formula & symmetry & system & functional & result & experimental value \\
\hline
SnTaSSe$_3$ & P3m1, No. 156 & - & rev-vdW-DF2 & cell length a 3.640 Å; unit-cell parameter c 12.22 Å; mass per unit volume 6.732 g/cm^3; ⟨d$_{NN}$⟩ 2.624 Å & - \\
Zn$_5$Cd$_3$S$_4$Se$_4$ & P3m1, No. 156 & - & r2SCAN & cell length a 4.014 Å; unit-cell parameter c 26.65 Å; mass per unit volume 4.948 g/cm^3; ⟨d$_{NN}$⟩ 2.433 Å & - \\
InB$_5$P$_3$As$_3$ & Cm, No. 8 & - & r2SCAN & cell length a 11.37 Å; unit cell dimension b 3.361 Å; unit-cell parameter c 10.06 Å; mass per unit volume 4.619 g/cm^3; ⟨d$_{NN}$⟩ 2.046 Å; β angle of the conventional unit cell 114.6 ° & - \\
Fe3Ga & Immm & - & PBEsol & cell length a 3.049 Å; unit cell dimension b 3.959 Å; unit-cell parameter c 7.802 Å; mass per unit volume 8.366 g/cm^3; ⟨d$_{NN}$⟩ 2.451 Å & - \\
LiHf2Cl6 & P-31m & at 1 GPa & r2SCAN & cell length a 5.963 Å; unit-cell parameter c 6.152 Å; mass per unit volume 5.053 g/cm^3; ⟨d$_{NN}$⟩ 2.491 Å; minimum first-shell coordination distance d$_{min}$ of Li 2.479 Å; largest Li–ligand distance in the first coordination shell 2.479 Å & - \\
MgHgS2 & P3m1 & at 2 GPa & r2SCAN & cell length a 4.064 Å; unit-cell parameter c 6.595 Å; mass per unit volume 5.088 g/cm^3; ⟨d$_{NN}$⟩ 2.458 Å; average distance from the Mg site to its 4 nearest neighbors 2.439 Å & - \\
CO$_2$ phase III & - & at 6 GPa & HSE06+D3 & cell length a 4.921 Å; unit cell dimension b 4.455 Å; unit-cell parameter c 6.103 Å; mass per unit volume 2.185 g/cm^3; ⟨d$_{NN}$⟩ 1.159 Å; minimum first-shell coordination distance d$_{min}$ of O 1.159 Å & CO2 (dry ice, Pa-3) at ambient pressure: density = 1560 kg/m³, or 1.56 g/cm³ \\
Pd$_2$ZrBaSb$_2$ & P$\bar{3}$m1, No. 164 & -3% biaxial strain in the (0001) plane & r2SCAN & cell length a 4.444 Å; unit-cell parameter c 8.497 Å; mass per unit volume 7.827 g/cm^3; ⟨d$_{NN}$⟩ 2.820 Å; minimum first-shell coordination distance d$_{min}$ of Sb 2.647 Å; largest Sb–ligand distance in the first coordination shell 3.482 Å & - \\